First-principles data

GGA-PBEsol predicts that GaIn4Mg4 (Cm) (remark: doubtful: the cell and its end members may not have kept one structure) has an E_mix (ref. Mg8Ga and In8Ga, both I4/mmm) of -74.82 meV/atom.

r²SCAN gives Mg2In6Ga (Immm) (remark: doubtful: the cell and its end members may not have kept one structure) an E_mix (ref. Mg8Ga and In8Ga, both I4/mmm) of -40.24 meV/atom.